Computed values

| crystal | space group | system | method | remark | result |
|---|---|---|---|---|---|
| bare Mo(110) versus α-cristobalite SiO2(101) with 4.9 single silanols per nm² | - | initial uptake of MoCl5 after the inhibitor aniline (100 Pa; a full layer wherever it stays), precursor supplied at 10 Pa | transition-state theory on rev-vdW-DF2//r2SCAN+rVV10 (no better than guessing on published processes) | this method missed its lab check on sticking probabilities; first steps on ideal surfaces, not a film's selectivity; the limits are for a further step that takes 1 s or no time; this approach missed its lab check on selectivity; uptake on hydroxylated cristobalite may be too high | lower limit of log10 of the uptake rate on Mo(110) over that on hydroxylated cristobalite (250 °C) -2.9; upper limit of log10 of the uptake rate on Mo(110) over that on hydroxylated cristobalite (250 °C) 0.0 |
| clean GaN(0001) surface with gallium adatoms in a (2×2) arrangement | - | reaction GaCl3(g) → GaCl2* + Cl* (dissociative adsorption; GaCl2 goes to the Ga adatom and Cl to the Ga rest atom) at an adatom and the nearest rest atom (bare Ga and bare Ga), surface cell area 1.05 nm² | r2SCAN+rVV10 | this method missed its lab check on barriers; the saddle may be that of another motion | barrier height referenced to the adsorbed state 0.53 eV; ΔE‡ measured from the infinitely separated reactants -2.65 eV; reverse barrier 0.93 eV |
| Cu-decorated (20-21)[1-210] symmetric tilt grain boundary in hcp Ru | - | with 1.39 solute atoms per square nanometre | PBEsol | the same calculation in r2SCAN missed its lab check | segregation energy at the most favorable segregation site, referenced to the lowest-energy bulk Ru site (negative means segregation is favorable) -0.55 eV |
| monoclinic ZrO2 | P21/c | Te on O's site, on the O site with 3 Zr neighbours at a mean 2.09 Å, net spin 0 μB at charge +2 and 1 μB at charge +1, in a metastable form at charge +1 | DD-r2SCAN | it has rearranged away from the named sites; one charge is never the lowest (negative U); such values missed their lab check | lattice relaxation energy in charge state +2, starting from the relaxed structure of charge state +1 1.63 eV; Huang-Rhys parameter for charge state +2, from the relaxed geometry of charge state +1 52; accepting-mode phonon energy ħΩ for charge state +2, along the +2/+1 configuration coordinate 28 meV; lattice relaxation energy in charge state +1, starting from the relaxed structure of charge state +2 1.61 eV; Huang-Rhys parameter for charge state +1, from the relaxed geometry of charge state +2 62; accepting-mode phonon energy ħΩ for charge state +1, along the +2/+1 configuration coordinate 23 meV |